{"formula": "red bronze KMo3O9", "sg": "C2/m", "xc": "GGA-PBEsol", "unit-cell parameter a [Å]": 14.776, "lattice constant b [Å]": 7.666, "cell length c [Å]": 6.370, "β [deg]": 92.53}
{"formula": "antifluorite Be2B", "sg": "Fm-3m", "xc": "vdW-DF2", "unit-cell parameter a [Å]": 4.576, "experimental value": "a = 4.661 Å (fluorite type)"}
{"formula": "CaAlSiN3", "sg": "Cc, no. 9", "xc": "r²SCAN", "unit-cell parameter a [Å]": 9.850, "lattice constant b [Å]": 5.648, "cell length c [Å]": 5.041, "β [deg]": 90.12}
{"formula": "B33 ZrPd", "xc": "HSE", "unit-cell parameter a [Å]": 3.324, "lattice constant b [Å]": 10.440, "cell length c [Å]": 4.352}